DFT results

crystal; space group; functional; formation energy [eV/atom]
B2 CoFe; Pm-3m; DFT-PBE; -0.1
Al2N4SiZn; Pm; DFT-PBEsol; -1.1